Simulation summary

Hf3Ge3N8 [Imm2]
functional: MACE-MPA-0 (machine-learned potential)
Hill shear modulus: 68.27 GPa
VRH Young's modulus: 180.4 GPa
ν_H: 0.321

GaAl5P6 [C222], neutral P interstitial, 24-atom cell
functional: DFT-PBE
remark: doubtful
total magnetic moment per cell: 0.404 μ_B
maximum site-projected spin moment: 0.058 μ_B